First-principles data

According to ωB97M-V/SMD//B3LYP-D4, the aqueous cleavage of the Si-Si bond of Si(SiH3)(CH3)(OH)-SiH3 (a cluster model of silicon with carbon) by HF2⁻ (3 further explicit waters, etchant at 1 mol/L, associative path) (remark: this method missed its lab check) has a complexation free energy at 25 °C (reactant complex minus separated reactants) of 18.3 kJ mol⁻¹, a Gibbs free energy of the first transition state (Si-F bond formation) relative to the separated reactants at 25 °C of 58.9 kJ mol⁻¹, a ΔG(INT1, adduct) at 25 °C relative to separated reactants of 46.2 kJ mol⁻¹, a Gibbs energy change from the separated reactants to transition state 2 (Si–Si bond scission) at 25 °C of 63.3 kJ mol⁻¹, a Gibbs energy of the 2nd intermediate with respect to the infinitely separated reactants at 25 °C (bond ruptured, new group attached to the centre) of 45.4 kJ mol⁻¹ and a Gibbs free energy of TS3 (3 H transfers) relative to the separated reactants at 25 °C of 50.2 kJ mol⁻¹.

At the ωB97M-V/C-PCM//B3LYP-D4 level, the aqueous hydrolysis of the Si-N bond of Si(OH)3-N(SiH3)2 (Si3N4 cluster model) assisted by ethylenediamine (EDA) (3 further explicit waters, etchant at 1 mol/L, associative path) (remark: this method missed its lab check) shows a complexation free energy at 25 °C (reactant complex minus separated reactants) of 7.6 kJ mol⁻¹, an activation free energy ΔG‡ from the isolated reactants to TS1 at 25 °C (H transfer with formation of the Si-O bond) of 53.4 kJ mol⁻¹, a ΔG(INT1, adduct) at 25 °C relative to separated reactants of 30.8 kJ mol⁻¹, a relative Gibbs energy of TS2 (hydrogen transfer, 25 °C, separated reactants as zero) of 60.4 kJ mol⁻¹, a relative free energy at 25 °C of the adduct formed as the second intermediate, with the sum of the isolated reactants set to zero of 48.0 kJ mol⁻¹ and a Gibbs free energy change from the separated reactants to the product complex at 25 °C of -19.8 kJ mol⁻¹.

At the PBE0-D3(BJ)/SMD//B3LYP-D4 level, Si–O scission in SiO2 by NH2OH(aq) (attacking atom: O, cluster model: Si(OH)3-OSiH3) (3 further explicit waters, etchant at 1 mol/L, associative path) (remark: this method missed its lab check) shows a complexation free energy at 25 °C (reactant complex minus separated reactants) of 9.0 kJ mol⁻¹, a Gibbs free energy of the first transition state (Si-O bond formation) relative to the separated reactants at 25 °C of 47.6 kJ mol⁻¹, a ΔG(INT1, adduct) at 25 °C relative to separated reactants of 35.7 kJ mol⁻¹, a relative free energy at 25 °C of the adduct formed as the second intermediate, with the sum of the isolated reactants set to zero of 86.4 kJ mol⁻¹ and a Gibbs free energy change from the separated reactants to the product complex at 25 °C of 36.8 kJ mol⁻¹.

At the ωB97M-V/SMD//B3LYP-D4 level, the aqueous cleavage of the Si-O bond of Si(OSiH3)2Cl-OSiH3 (a cluster model of SiO2) by HF2⁻ (3 further explicit waters, etchant at 1 mol/L, associative path) (remark: this method missed its lab check) shows a complexation free energy at 25 °C (reactant complex minus separated reactants) of 34.1 kJ mol⁻¹, a Gibbs free energy of the first transition state (Si-F bond formation) relative to the separated reactants at 25 °C of 38.3 kJ mol⁻¹, a ΔG(INT1, adduct) at 25 °C relative to separated reactants of 14.9 kJ mol⁻¹, a relative free energy at 25 °C of the adduct formed as the second intermediate, with the sum of the isolated reactants set to zero of 32.7 kJ mol⁻¹, a ΔG‡ for Si-O bond cleavage via TS3 measured from the separated reactants at 25 °C of 44.5 kJ mol⁻¹ and a Gibbs free energy change from the separated reactants to the product complex at 25 °C of -9.8 kJ mol⁻¹.

According to r2SCAN-D4/SMD//B3LYP-D4, Sc–O bond scission in ScF2(H2O)-OSc(OH)2(H2O), a molecular model of Sc2O3, via acidic hydrolysis with H3O⁺ in water (3 further explicit waters, etchant at 1 mol/L, hydrolysis) (remark: this method missed its lab check; includes the metal's uptake of water; the metal may hold too few waters; forms with a further bridge, which can be much lower, were left out) has a complexation free energy at 25 °C (reactant complex minus separated reactants) of -102.2 kJ mol⁻¹, a relative Gibbs free energy of the Sc–O cleavage TS at 25 °C (separated reactants = 0) of -55.0 kJ mol⁻¹ and a Gibbs free energy change from the separated reactants to the product complex at 25 °C of -92.5 kJ mol⁻¹.

According to ωB97M-V/SMD//B3LYP-D4, the breaking of the Si-O bond in a cluster model of SiO2, Si(OH)2F-OSi(OH)3, by aqueous H2O2 along a pathway that preserves the latter's O-O bond (3 further explicit waters, etchant at 1 mol/L, associative path) (remark: this method missed its lab check) has a complexation free energy at 25 °C (reactant complex minus separated reactants) of 12.7 kJ mol⁻¹, an activation free energy ΔG‡ from the isolated reactants to TS1 at 25 °C (H transfer with formation of the Si-O bond) of 47.9 kJ mol⁻¹, a ΔG(INT1, adduct) at 25 °C relative to separated reactants of 47.7 kJ mol⁻¹, a relative Gibbs energy of TS2 (hydrogen transfer, 25 °C, separated reactants as zero) of 71.4 kJ mol⁻¹, a relative free energy at 25 °C of the adduct formed as the second intermediate, with the sum of the isolated reactants set to zero of 71.4 kJ mol⁻¹ and a ΔG‡ for Si-O bond cleavage via TS3 measured from the separated reactants at 25 °C of 75.7 kJ mol⁻¹.

According to ωB97M-V/SMD//B3LYP-D4, the aqueous cleavage of the Si-H bond of Si(AsH2)(SiH3)(OH)-H (a cluster model of silicon with arsenic) by OH⁻ (3 further explicit waters, etchant at 1 mol/L, associative path) (remark: this method missed its lab check) has a complexation free energy at 25 °C (reactant complex minus separated reactants) of -12.6 kJ mol⁻¹, a Gibbs free energy of the first transition state (Si-O bond formation) relative to the separated reactants at 25 °C of 37.4 kJ mol⁻¹, a ΔG(INT1, adduct) at 25 °C relative to separated reactants of -4.8 kJ mol⁻¹, a Gibbs energy at 25 °C of the second transition state, where the silicon–hydrogen bond breaks, referenced to infinitely separated reactants of 44.6 kJ mol⁻¹, a Gibbs energy of the 2nd intermediate with respect to the infinitely separated reactants at 25 °C (bond ruptured, new group attached to the centre) of 20.8 kJ mol⁻¹ and a Gibbs free energy change from the separated reactants to the product complex at 25 °C of -88.5 kJ mol⁻¹.

According to ωB97M-V/C-PCM//B3LYP-D4, the breaking of the Al-O bond in a cluster model of Al2O3, Al(OH)2(H2O)-OAl(OH)2(H2O), by aqueous H2O2 along a pathway that preserves the latter's O-O bond (3 further explicit waters, etchant at 1 mol/L, a path on which the metal first binds the new group) (remark: this method missed its lab check; includes the metal's uptake of water; the metal may hold too few waters; forms with a further bridge, which can be much lower, were left out) has a complexation free energy at 25 °C (reactant complex minus separated reactants) of -8.0 kJ mol⁻¹, a Gibbs free energy of the first transition state (Al-O bond formation) relative to the separated reactants at 25 °C of -12.5 kJ mol⁻¹, a G(first intermediate) − G(separated reactants) at 25 °C (intermediate with the bond intact and a new non-water group on the metal) of -25.9 kJ mol⁻¹, a relative Gibbs energy of TS2 (hydrogen transfer, 25 °C, separated reactants as zero) of 8.1 kJ mol⁻¹, a G_rel of intermediate 2 after coordination of a new non-water ligand to the metal and before bond cleavage (25 °C, reference: separated reactants) of -3.3 kJ mol⁻¹ and a ΔG‡ for Al-O bond cleavage via TS3 measured from the separated reactants at 25 °C of 43.4 kJ mol⁻¹.

At the ωB97M-V/C-PCM//B3LYP-D4 level, the wet-etch step in which aqueous HF2⁻ breaks the Si-N bond of the SiCN cluster model Si(OH)3-NHCH3 (3 further explicit waters, etchant at 1 mol/L, associative path) (remark: this method missed its lab check) shows a complexation free energy at 25 °C (reactant complex minus separated reactants) of 0.0 kJ mol⁻¹, a Gibbs free energy of the first transition state (Si-F bond formation) relative to the separated reactants at 25 °C of 28.6 kJ mol⁻¹, a ΔG(INT) vs. separated reactants (adduct, 25 °C) of -30.3 kJ mol⁻¹, a Gibbs energy at 25 °C of the second transition state, where the silicon–nitrogen bond breaks, referenced to infinitely separated reactants of -19.6 kJ mol⁻¹ and a Gibbs free energy change from the separated reactants to the product complex at 25 °C of -47.0 kJ mol⁻¹.

At the r2SCAN-D4/SMD//B3LYP-D4 level, the oxidation of the Si-Si bond in the silicon cluster model Si(OH)3-SiH3 by H2O2 in aqueous solution (3 further explicit waters, etchant at 1 mol/L, multistep oxidation) (remark: this method missed its lab check) shows a complexation free energy at 25 °C (reactant complex minus separated reactants) of 14.0 kJ mol⁻¹, a ΔG(INT1, adduct) at 25 °C relative to separated reactants of 52.7 kJ mol⁻¹, a relative free energy at 25 °C of the adduct formed as the second intermediate, with the sum of the isolated reactants set to zero of 49.5 kJ mol⁻¹, a Gibbs energy of the third transition state relative to the separated reactants (Si-O forms, Si-Si breaks, O-O breaks and 2 H transfers, 25 °C) of 52.4 kJ/mol and a Gibbs free energy change from the separated reactants to the product complex at 25 °C of -531.0 kJ mol⁻¹.

According to LC-ωPBE-D3(BJ)/SMD//B3LYP-D4, the wet-etch step in which aqueous OH⁻ breaks the In-O bond of the In2O3 cluster model In(OH)F(H2O)-OIn(OH)2(H2O) (3 further explicit waters, etchant at 1 mol/L, hydrolysis) (remark: this method missed its lab check; includes the metal's uptake of water; the metal may hold too few waters; forms with a further bridge, which can be much lower, were left out) has a complexation free energy at 25 °C (reactant complex minus separated reactants) of -71.7 kJ mol⁻¹, a relative Gibbs free energy of the In–O cleavage TS at 25 °C (separated reactants = 0) of -38.7 kJ mol⁻¹ and a Gibbs free energy change from the separated reactants to the product complex at 25 °C of -54.2 kJ mol⁻¹.

At the ωB97M-V/C-PCM//B3LYP-D4 level, the aqueous oxidation of the Si-Ge bond of SiH(GeH3)2-GeH3 (a cluster model of SiGe) by H2O2 (3 further explicit waters, etchant at 1 mol/L, one-step oxidation) (remark: this method missed its lab check) shows a complexation free energy at 25 °C (reactant complex minus separated reactants) of 41.5 kJ mol⁻¹, a Gibbs energy of the transition state relative to the separated reactants (Si-O forms, Ge-O forms, Si-Ge breaks, O-O breaks and 3 H transfers, 25 °C) of 154.7 kJ/mol and a Gibbs free energy change from the separated reactants to the product complex at 25 °C of -371.6 kJ mol⁻¹.

According to ωB97M-V/SMD//B3LYP-D4, Sn-O bond breaking by F⁻(aq) in SnO2 modeled as a Sn(OH)3-OSn(OH)3 cluster (6 further explicit waters, etchant at 1 mol/L, a path on which the metal first binds the new group) (remark: this method missed its lab check; includes the metal's uptake of water; the metal may hold too few waters; forms with a further bridge, which can be much lower, were left out) has a complexation free energy at 25 °C (reactant complex minus separated reactants) of -116.8 kJ mol⁻¹, an activation free energy ΔG‡ from the isolated reactants to TS1 at 25 °C (H transfer with formation of the Sn-F bond) of -72.3 kJ mol⁻¹, a G(first intermediate) − G(separated reactants) at 25 °C (intermediate with the bond intact and a new non-water group on the metal) of -143.1 kJ mol⁻¹, a relative Gibbs energy of TS2 (hydrogen transfer, 25 °C, separated reactants as zero) of -68.7 kJ mol⁻¹, a G_rel of intermediate 2 after coordination of a new non-water ligand to the metal and before bond cleavage (25 °C, reference: separated reactants) of -75.5 kJ mol⁻¹ and a Gibbs free energy change from the separated reactants to the product complex at 25 °C of -100.5 kJ mol⁻¹.

At the ωB97M-V/SMD//B3LYP-D4 level, aqueous Ge–Si hydrolysis (cluster: GeH2(SiH3)-SiH3, model for: SiGe, reagent: H2O, assisting species: H3PO4) (3 further explicit waters, etchant at 1 mol/L, direct path with no adduct) (remark: this method missed its lab check) shows a complexation free energy at 25 °C (reactant complex minus separated reactants) of 30.0 kJ mol⁻¹, a ΔGTS vs. isolated reactants (Ge–O formation + Ge–Si scission + H transfer, T = 25 °C) of 207.1 kJ mol⁻¹ and a Gibbs free energy change from the separated reactants to the product complex at 25 °C of 29.2 kJ mol⁻¹.

At the LC-ωPBE-D3(BJ)/SMD//B3LYP-D4 level, the aqueous cleavage of the Si-O bond of Si(NH2)2(OH)-OSiH3 (a cluster model of silicon oxynitride) by HF2⁻ (3 further explicit waters, etchant at 1 mol/L, associative path) (remark: this method missed its lab check) shows a complexation free energy at 25 °C (reactant complex minus separated reactants) of 17.1 kJ mol⁻¹, a Gibbs free energy of the first transition state (Si-F bond formation) relative to the separated reactants at 25 °C of 37.9 kJ mol⁻¹, a ΔG(INT1, adduct) at 25 °C relative to separated reactants of -28.8 kJ mol⁻¹, a Gibbs free energy change ΔG on going from the separated reactants to the second TS (Si–O bond formation) at 25 °C of 46.2 kJ mol⁻¹, a relative free energy at 25 °C of the adduct formed as the second intermediate, with the sum of the isolated reactants set to zero of 27.1 kJ mol⁻¹ and a Gibbs free energy of TS3 (2 H transfers) relative to the separated reactants at 25 °C of 26.8 kJ mol⁻¹.

According to PBE0-D3(BJ)/SMD//B3LYP-D4, the breaking of the Si–H bond in SiH3-H by aqueous HF2⁻ (3 further explicit waters, etchant at 1 mol/L, associative path) (remark: this method missed its lab check) has a complexation free energy at 25 °C (reactant complex minus separated reactants) of 24.9 kJ mol⁻¹, a ΔG‡(TS1) relative to separated reactants (Si–F formation + 2 H transfers, 25 °C) of 70.2 kJ mol⁻¹, a ΔG(INT) vs. separated reactants (adduct, 25 °C) of 63.4 kJ mol⁻¹, a ΔG(separated reactants → TS2) for Si–H bond cleavage with transfer of H at 25 °C of 65.7 kJ mol⁻¹ and a Gibbs free energy change from the separated reactants to the product complex at 25 °C of -48.8 kJ mol⁻¹.

At the PBE0-D3(BJ)/SMD//B3LYP-D4 level, the aqueous cleavage of the Si-O bond of Si(OH)-O at a corner of the prism Si6O9, on the edge between its two triangles, whose other corners bear H (a cluster model of SiO2) by F⁻ (3 further explicit waters, etchant at 1 mol/L, associative path) (remark: this method missed its lab check) shows a complexation free energy at 25 °C (reactant complex minus separated reactants) of 11.5 kJ mol⁻¹, a Gibbs free energy of the first transition state (Si-F bond formation) relative to the separated reactants at 25 °C of 44.2 kJ mol⁻¹, a ΔG(INT) vs. separated reactants (adduct, 25 °C) of 19.1 kJ mol⁻¹, a Gibbs energy at 25 °C of the second transition state, where the silicon–oxygen bond breaks, referenced to infinitely separated reactants of 63.4 kJ mol⁻¹ and a Gibbs free energy change from the separated reactants to the product complex at 25 °C of 13.0 kJ mol⁻¹.

At the ωB97M-V/SMD//B3LYP-D4 level, the aqueous oxidation of the Si-Si bond of SiH3-SiH3 (a cluster model of silicon) by H2SO5 (3 further explicit waters, etchant at 1 mol/L, its parts already together, one-step oxidation) (remark: this method missed its lab check) shows a complexation free energy at 25 °C (reactant complex minus separated reactants) of 27.9 kJ mol⁻¹, a Gibbs energy of the transition state relative to the separated reactants (2 Si-O bonds form, Si-Si breaks, O-O breaks and 2 H transfers, 25 °C) of 136.2 kJ/mol and a Gibbs free energy change from the separated reactants to the product complex at 25 °C of -481.9 kJ mol⁻¹.

At the PBE0-D3(BJ)/SMD//B3LYP-D4 level, the wet-etch step in which aqueous OH⁻ breaks the Hf-O bond of the HfO2 cluster model Hf(OH)3-OHf(OH)3 (4 further explicit waters, etchant at 1 mol/L, hydrolysis) (remark: this method missed its lab check; includes the metal's uptake of water; the metal may hold too few waters; forms with a further bridge, which can be much lower, were left out) shows a complexation free energy at 25 °C (reactant complex minus separated reactants) of -89.5 kJ mol⁻¹, a relative Gibbs free energy of the Hf–O cleavage TS at 25 °C (separated reactants = 0) of -44.6 kJ mol⁻¹ and a Gibbs free energy change from the separated reactants to the product complex at 25 °C of -72.6 kJ mol⁻¹.

According to ωB97M-V/SMD//B3LYP-D4, the aqueous cleavage of the Ge-Ge bond of Ge(GeH3)3-GeH3 (a cluster model of germanium) by water (3 further explicit waters, in pure water, direct path with no adduct) (remark: this method missed its lab check) has a complexation free energy at 25 °C (reactant complex minus separated reactants) of 19.4 kJ mol⁻¹, a Gibbs energy of the first intermediate relative to the separated reactants (with the bond broken and a new group on the center, 25 °C) of 166.7 kJ/mol, a Gibbs energy of the 2nd intermediate with respect to the infinitely separated reactants at 25 °C (bond ruptured, new group attached to the centre) of 163.4 kJ mol⁻¹ and a Gibbs free energy change from the separated reactants to the product complex at 25 °C of 46.2 kJ mol⁻¹.

At the LC-ωPBE-D3(BJ)/SMD//B3LYP-D4 level, the aqueous cleavage of the Si-H bond of Si(SiH3)F2-H (a cluster model of silicon) by F⁻ (3 further explicit waters, etchant at 1 mol/L, associative path) (remark: this method missed its lab check) shows a complexation free energy at 25 °C (reactant complex minus separated reactants) of 41.2 kJ mol⁻¹, a Gibbs energy of the first transition state relative to the separated reactants (Si-F forms and Si-O forms, 25 °C) of 83.5 kJ/mol, a ΔG(INT) vs. separated reactants (adduct, 25 °C) of 24.2 kJ mol⁻¹, a ΔG(TS2) vs. separated reactants (Si-H breaks, 3 H transfers, 25 °C) of 78.1 kJ mol⁻¹ and a Gibbs free energy change from the separated reactants to the product complex at 25 °C of -96.1 kJ mol⁻¹.

According to ωB97M-V/SMD//B3LYP-D4, the splitting of the silicon–chlorine bond of Si(SiH3)3–Cl (a cluster mimicking silicon etched with a halogen) by solvent water with assistance from HF (3 further explicit waters, etchant at 1 mol/L, associative path) (remark: this method missed its lab check) has a complexation free energy at 25 °C (reactant complex minus separated reactants) of 27.5 kJ mol⁻¹, a ΔG(INT) vs. separated reactants (adduct, 25 °C) of 28.9 kJ mol⁻¹, a ΔG(TS2, Si–Cl cleavage + H transfer) vs. separated reactants at 25 °C of 32.8 kJ mol⁻¹ and a Gibbs free energy change from the separated reactants to the product complex at 25 °C of 23.9 kJ mol⁻¹.

At the ωB97M-V/SMD//B3LYP-D4 level, the aqueous cleavage of the Si-O bond of SiF-O at a corner of the cage Si4O6, whose other corners bear H (a cluster model of SiO2) by H3PO4 (3 further explicit waters, etchant at 1 mol/L, associative path) (remark: this method missed its lab check) shows a complexation free energy at 25 °C (reactant complex minus separated reactants) of 29.3 kJ mol⁻¹, a Gibbs free energy of the first transition state (Si-O bond formation) relative to the separated reactants at 25 °C of 35.2 kJ mol⁻¹, a ΔG(INT1, adduct) at 25 °C relative to separated reactants of 25.7 kJ mol⁻¹, a Gibbs free energy change ΔG on going from the separated reactants to the second TS (Si–O bond formation) at 25 °C of 36.3 kJ mol⁻¹, a relative free energy at 25 °C of the adduct formed as the second intermediate, with the sum of the isolated reactants set to zero of 11.6 kJ mol⁻¹ and a ΔG(separated reactants → adduct IM3) at 25 °C of 21.8 kJ mol⁻¹.

According to ωB97M-V/SMD//B3LYP-D4, the aqueous oxidation of the Ge-H bond of GeH2(SiH3)-H (a cluster model of SiGe) by HO2⁻ (3 further explicit waters, etchant at 1 mol/L, one-step oxidation) (remark: this method missed its lab check) has a complexation free energy at 25 °C (reactant complex minus separated reactants) of 31.2 kJ mol⁻¹ and a Gibbs free energy change from the separated reactants to the product complex at 25 °C of -331.7 kJ mol⁻¹.

At the ωB97M-V/C-PCM//B3LYP-D4 level, the aqueous cleavage of the Hf-N bond of Hf(OH)3-NH2 (a cluster model of the oxidised surface of a nitride of Hf) by HF (3 further explicit waters, etchant at 1 mol/L, a path on which the metal first binds the new group) (remark: this method missed its lab check; includes the metal's uptake of water; the metal may hold too few waters) shows a complexation free energy at 25 °C (reactant complex minus separated reactants) of -168.7 kJ mol⁻¹, a Gibbs free energy of the first transition state (Hf-F bond formation) relative to the separated reactants at 25 °C of -126.5 kJ mol⁻¹, a ΔG(INT) relative to isolated reactants (bond unbroken, new metal-bound group other than H₂O, T = 25 °C) of -217.6 kJ mol⁻¹, a Gibbs energy at 25 °C of the second transition state, where the hafnium–nitrogen bond breaks, referenced to infinitely separated reactants of -148.7 kJ mol⁻¹ and a Gibbs free energy change from the separated reactants to the product complex at 25 °C of -206.1 kJ mol⁻¹.

At the LC-ωPBE-D3(BJ)/SMD//B3LYP-D4 level, the wet-etch step in which aqueous OH⁻ breaks the Hf-O bond of the HfO2 cluster model Hf(OH)2F-OHf(OH)3 (3 further explicit waters, etchant at 1 mol/L, hydrolysis) (remark: this method missed its lab check; includes the metal's uptake of water; the metal may hold too few waters; forms with a further bridge, which can be much lower, were left out) shows a complexation free energy at 25 °C (reactant complex minus separated reactants) of -156.3 kJ mol⁻¹, a relative Gibbs free energy of the Hf–O cleavage TS at 25 °C (separated reactants = 0) of -98.8 kJ mol⁻¹ and a Gibbs free energy change from the separated reactants to the product complex at 25 °C of -104.7 kJ mol⁻¹.

According to PBE0-D3(BJ)/SMD//B3LYP-D4, the aqueous cleavage of the Si-O bond of Si(OH)2F-OSiH3 (a cluster model of SiO2) by NH2OH (by its O) (3 further explicit waters, etchant at 1 mol/L, associative path) (remark: this method missed its lab check) has a complexation free energy at 25 °C (reactant complex minus separated reactants) of 5.6 kJ mol⁻¹, a Gibbs free energy of the first transition state (Si-O bond formation) relative to the separated reactants at 25 °C of 36.5 kJ mol⁻¹, a ΔG(INT1, adduct) at 25 °C relative to separated reactants of 15.3 kJ mol⁻¹, a relative Gibbs energy of TS2 (hydrogen transfer, 25 °C, separated reactants as zero) of 68.2 kJ mol⁻¹, a relative free energy at 25 °C of the adduct formed as the second intermediate, with the sum of the isolated reactants set to zero of 69.6 kJ mol⁻¹ and a ΔG‡ for Si-O bond cleavage via TS3 measured from the separated reactants at 25 °C of 79.9 kJ mol⁻¹.

At the ωB97M-V/SMD//B3LYP-D4 level, the oxidation of the Si-Si bond in the silicon cluster model Si(OH)3-SiH3 by aqueous H2O2/HCl (3 further explicit waters, etchant at 1 mol/L, its parts already together, multistep oxidation) (remark: this method missed its lab check) shows a complexation free energy at 25 °C (reactant complex minus separated reactants) of 8.3 kJ mol⁻¹, a Gibbs free energy of the first transition state (Si-O bond formation) relative to the separated reactants at 25 °C of 58.1 kJ mol⁻¹, a ΔG(INT1, adduct) at 25 °C relative to separated reactants of 51.0 kJ mol⁻¹, a relative Gibbs energy of TS2 (hydrogen transfer, 25 °C, separated reactants as zero) of 52.6 kJ mol⁻¹, a relative free energy at 25 °C of the adduct formed as the second intermediate, with the sum of the isolated reactants set to zero of 52.1 kJ mol⁻¹ and a Gibbs energy of the third transition state relative to the separated reactants (Si-O forms, Si-Si breaks, O-O breaks and H transfer, 25 °C) of 90.4 kJ/mol.

According to ωB97M-V/C-PCM//B3LYP-D4, the aqueous cleavage of the Si-N bond of Si(OH)2-NH in the ring Si(OH)2NH(SiH2NH) (a cluster model of silicon nitride) by HF with H3O⁺ (3 further explicit waters, etchant at 1 mol/L, its parts already together, associative path) (remark: this method missed its lab check) has a complexation free energy at 25 °C (reactant complex minus separated reactants) of -13.0 kJ mol⁻¹, a ΔG(INT) vs. separated reactants (adduct, 25 °C) of -68.6 kJ mol⁻¹, a Gibbs energy at 25 °C of the second transition state, where the silicon–nitrogen bond breaks, referenced to infinitely separated reactants of -79.5 kJ mol⁻¹ and a Gibbs free energy change from the separated reactants to the product complex at 25 °C of -156.8 kJ mol⁻¹.

At the r2SCAN-D4/SMD//B3LYP-D4 level, the aqueous cleavage of the Si-Si bond of SiH3-SiH3 (a cluster model of silicon) by F⁻ with NH4⁺ (3 further explicit waters, etchant at 1 mol/L, its parts already together, associative path) (remark: this method missed its lab check) shows a complexation free energy at 25 °C (reactant complex minus separated reactants) of 29.9 kJ mol⁻¹, a Gibbs free energy of the first transition state (Si-F bond formation) relative to the separated reactants at 25 °C of 66.5 kJ mol⁻¹, a ΔG(INT1, adduct) at 25 °C relative to separated reactants of 59.7 kJ mol⁻¹, a Gibbs energy of the 2nd intermediate with respect to the infinitely separated reactants at 25 °C (bond ruptured, new group attached to the centre) of 94.7 kJ mol⁻¹, a relative Gibbs energy of IM3 at 25 °C (bond broken, new group bound to the center, separated reactants = 0) of 95.7 kJ mol⁻¹ and a Gibbs free energy change at 25 °C from the separated reactants to transition state 4 (H-transfer step) of 88.4 kJ mol⁻¹.

At the PBE0-D3(BJ)/SMD//B3LYP-D4 level, In-O bond breaking by F⁻(aq) in In2O3 modeled as an In(OH)2(H2O)-OIn(OH)2(H2O) cluster (3 further explicit waters, etchant at 1 mol/L, a path on which the metal first binds the new group) (remark: this method missed its lab check; includes the metal's uptake of water; the metal may hold too few waters; forms with a further bridge, which can be much lower, were left out) shows a complexation free energy at 25 °C (reactant complex minus separated reactants) of -15.9 kJ mol⁻¹, a Gibbs free energy of the first transition state (In-F bond formation) relative to the separated reactants at 25 °C of 10.1 kJ mol⁻¹, a ΔG(INT) relative to isolated reactants (bond unbroken, new metal-bound group other than H₂O, T = 25 °C) of -28.9 kJ mol⁻¹, a Gibbs energy at 25 °C of the second transition state, where the indium–oxygen bond breaks, referenced to infinitely separated reactants of 2.3 kJ mol⁻¹ and a Gibbs free energy change from the separated reactants to the product complex at 25 °C of -12.8 kJ mol⁻¹.

According to PBE0-D3(BJ)/SMD//B3LYP-D4, the aqueous cleavage of the Si-O bond of SiF3-OSO2OH (a cluster model of SiO2 in sulfuric acid) by F⁻ (3 further explicit waters, etchant at 1 mol/L, associative path) (remark: this method missed its lab check) has a complexation free energy at 25 °C (reactant complex minus separated reactants) of -80.2 kJ mol⁻¹, an activation free energy ΔG‡ from the isolated reactants to TS1 at 25 °C (H transfer with formation of the Si-F bond) of -72.5 kJ mol⁻¹, a ΔG(INT1, adduct) at 25 °C relative to separated reactants of -121.5 kJ mol⁻¹, a relative Gibbs energy of TS2 (Si-O formation and H transfer, 25 °C, separated reactants = 0) of -98.5 kJ mol⁻¹, a relative free energy at 25 °C of the adduct formed as the second intermediate, with the sum of the isolated reactants set to zero of -124.9 kJ mol⁻¹ and a ΔG(separated reactants → adduct IM3) at 25 °C of -106.1 kJ mol⁻¹.